According to DFT (r2SCAN), monoclinic CaGa₄ (110) (C2/m) has a vacuum work function of 3.3 eV.
According to DFT (r2SCAN), cubic LiYPd₂ (110) (Fm-3m) has a vacuum work function of 3.4 eV.
According to r2SCAN+rVV10, marcasite-type RuP₂ (101) (Pnnm) has a vacuum work function of 5.0 eV.